DFT results

orthorhombic O3SeSr in Pnma; r²SCAN (remark: has imaginary modes); most imaginary phonon frequency -17 cm-1; highest phonon frequency 821 cm-1; highest longitudinal phonon frequency at gamma 821 cm-1